YAG (Y3Al5O12) in Ia-3d, interstitial Ag | r²SCAN | Bader charge of the Ag atom (defect charge +3) 1.11 e | Bader charge of the Ag atom (defect charge +2) 0.79 e | Bader charge of the Ag atom (defect charge +1) 0.43 e